Calculated properties

Within r2SCAN+U+rVV10, V3O5F (Pmn21) is found to have a calculated minimum direct band gap of 0.36 eV.
MgB2O4 (C2) was studied in r2SCAN0, where its calculated E_gap equals 10.22 eV.